DFT results

We ran r²SCAN on Ga₃Pd₇ (C2/m, No. 12) (under biaxial strain of -2% in the (001) plane) and found that its average volume per atom is 14 Å3/atom.